First-principles data

## rutile SnO<sub>2</sub> in P4<sub>2</sub>/mnm, #136, pair made of an oxygen monovacancy and a tin monovacancy, lowest-energy structure taken separately for each charge
HSE06 results
remark: not checked against measurements
relaxation volume (charge -2, Fermi level at the valence band top): 7.4 Å³
relaxation volume (charge -2, Fermi level at the conduction band bottom): -10.2 Å³
slope of the formation energy with tensile biaxial strain in the (001) plane (charge -2, Fermi level at the valence band top): -174 meV/%
slope of the formation energy with tensile strain under uniaxial stress along [100] (charge -2, Fermi level at the valence band top): -36 meV/%

## zircon-type HfSiO<sub>4</sub>, substitutional phosphorus impurity at the silicon site, lowest-energy structure taken separately for each charge
DD-r²SCAN results
remark: not checked against measurements
relaxation volume (charge -1, Fermi level at the valence band top): 4.6 Å³
relaxation volume (charge -1, Fermi level at the conduction band bottom): 0.8 Å³
slope of the formation energy with tensile biaxial strain in the (001) plane (charge -1, Fermi level at the valence band top): -18 meV/%
slope of the formation energy with tensile strain under uniaxial stress along [100] (charge -1, Fermi level at the valence band top, minimum over orientations): -14 meV/%
slope of the formation energy with tensile strain under uniaxial stress along [100] (charge -1, Fermi level at the valence band top, maximum over orientations): -3 meV/%

## β-Ga<sub>2</sub>O<sub>3</sub> in C2/m, #12, pair made of a substitutional nitrogen impurity at the oxygen site and a substitutional silicon impurity at the gallium site, lowest-energy structure taken separately for each charge
DD-r²SCAN results
remark: not checked against measurements
relaxation volume (charge 0): -3.0 Å³
slope of the formation energy with tensile biaxial strain in the (001) plane (charge 0): 32 meV/%
slope of the formation energy with tensile strain under uniaxial stress along [100] (charge 0): -22 meV/%

## 4H-SiC in P63mc, As on Si's site next to O on C's site, in its lowest form at each charge
DD-r²SCAN results
remark: not checked against measurements
relaxation volume (charge +2, Fermi level at the valence band top): 3.1 Å³
relaxation volume (charge +2, Fermi level at the conduction band bottom): 4.1 Å³
slope of the formation energy with tensile biaxial strain in the (001) plane (charge +2, Fermi level at the valence band top): -202 meV/%
slope of the formation energy with tensile strain under uniaxial stress along [100] (charge +2, Fermi level at the valence band top, minimum over orientations): -120 meV/%
slope of the formation energy with tensile strain under uniaxial stress along [100] (charge +2, Fermi level at the valence band top, maximum over orientations): -1 meV/%

## monoclinic HfO2 in P21/c, interstitial Co, in its lowest form at each charge
DD-r²SCAN results
remark: not checked against measurements
relaxation volume (charge +1, Fermi level at the valence band top): 6.0 Å³
relaxation volume (charge +1, Fermi level at the conduction band bottom): 7.3 Å³

## HfZrO<sub>4</sub> in Pc, #7, pair made of a substitutional fluorine impurity at the oxygen site and a substitutional fluorine impurity at the oxygen site, ordered alloy, ground-state structure in each charge state
r²SCAN results
remark: not checked against measurements
relaxation volume (charge -2, Fermi level at the valence band top): 5.7 Å³
relaxation volume (charge -2, Fermi level at the conduction band bottom): 1.5 Å³
slope of the formation energy with tensile biaxial strain in the (001) plane (charge -2, Fermi level at the valence band top): 39 meV/%
slope of the formation energy with tensile strain under uniaxial stress along [100] (charge -2, Fermi level at the valence band top): 84 meV/%

## α-Al<sub>2</sub>O<sub>3</sub>, pair made of a substitutional fluorine impurity at the oxygen site and an oxygen monovacancy, lowest-energy structure taken separately for each charge
r²SCAN results
remark: not checked against measurements
relaxation volume (charge 0): 4.0 Å³

## fcc Cu, substitutional gold
r²SCAN results
remark: the same calculation in PBEsol missed its lab check
relaxation volume: 7.0 Å³
slope of the formation energy with tensile biaxial strain in the (111) plane: -92 meV/%
slope of the formation energy with tensile strain under uniaxial stress along [100]: -12 meV/%